Calculated properties

gaseous Te(SiMe3)F, name: fluoro(trimethylsilyl)tellurium by ωB97M-V//ωB97X-D3(BJ) → Te 5p weight in the excess-electron MO of the rearranged anion 96 %, r_rms of the excess-electron orbital (rearranged anion) 1.7 Å